Q: What does MACE-MPA-0 (machine-learned potential) give for Sr2Ca2Mg2AsP3 in Cm (remark: without LO-TO splitting)?
A: The highest zone-center phonon frequency is 311 cm-1.

Task: estimate the DFT (r2SCAN) result for pyrochlore yttrium hafnate (remark: without LO-TO splitting).
Answer: highest zone-center phonon frequency 800 cm-1